First-principles data

DFT (PBEsol) predicts that CsS in P-6m2 has a calculated E_gap of 1.3 eV.
DFT (PBEsol) gives Ba2LaNbO6 in R-3 (-0.8% (0001) biaxial strain) an energy difference ΔE with respect to the unstrained lattice of 1.396 meV atom⁻¹ and an average in-plane stress (σxx + σyy)/2 (tensile > 0) of -1.751 GPa.